Calculated properties

With DFT (r2SCAN), we obtain for amorphous Si<sub>0.78</sub>B<sub>0.22</sub>O<sub>x</sub>N<sub>y</sub> (N/(N+O) = 0.58) (remark: a learned potential made the glass) a static dielectric constant of 5.797.
Calculations on amorphous Al<sub>2</sub>O<sub>3</sub>-HfO<sub>2</sub>-SiO<sub>2</sub> (30.9 mol% SiO<sub>2</sub> and 23.5 mol% Al<sub>2</sub>O<sub>3</sub>, balance HfO<sub>2</sub>) with DFT (r2SCAN) (remark: a learned potential made the glass) yield a static dielectric constant of 9.512.
With DFT (r2SCAN), we obtain for amorphous As19Se81 (remark: a learned potential made the glass) a static dielectric constant of 10.608.
Calculations on amorphous Al<sub>2</sub>O<sub>3</sub>-B<sub>2</sub>O<sub>3</sub>-CaO (13.1 mol% CaO and 12.1 mol% B<sub>2</sub>O<sub>3</sub>, balance Al<sub>2</sub>O<sub>3</sub>) with DFT (r2SCAN) (remark: a learned potential made the glass) yield a static dielectric constant of 8.797.